Computed values

When [Sn(HO₂)₂(OH)₂(H₂O)₂]⁰(aq) (octahedral, singlet, ligand bound by 2 O, protonated at O ×2; ligand, in any protonation state: peroxide) is calculated with B3LYP-D4/C-PCM with 12 explicit outer waters, the mean bond length from Sn to the ligand's O is 2.098 Å, the mean bond length from Sn to hydroxide is 2.018 Å, the mean bond length from Sn to water is 2.215 Å, the number of hydrogen bonds donated to the outer waters is 5 and the number of hydrogen bonds accepted from the outer waters is 7.